Simulation summary

| compound | space group | case | functional | electron effective mass [m_e] |
|---|---|---|---|---|
| Cu2GaAlTe4 | I-4 | +2.4% uniaxial strain along [100], other dimensions held | PBE | 0.06 |
| InGa₂Al₃N₆ | P3m1, #156 | -3% strain along the [0001] axis, no transverse cell relaxation | PBEsol | 0.27 |